DFT results

Within PET-MAD-S 1.6 (machine-learned potential), hexagonal TiMoN2 in P-6m2 (P-6m2 site ordering, fraction of unlike pairs = 6%) is found to have an energy relative to the P-6m2 order with 12% unlike pairs of 5.547 meV/atom.